Simulation summary

[HSE06] wurtzite zinc oxide, Pb(Zn), charge +1, spin 1/2, about C3v symmetry, nucleus: Zn with 4 O at 1.95 to 2.00 Å, 3.32 Å from the atom with the most spin, mean of 3 alike: quadrupole coupling eQVzz/h of ⁶⁷Zn = 10.3 MHz, field-gradient asymmetry η = 0.32, net spin on the atom (in its Voronoi cell) = 0.001 electrons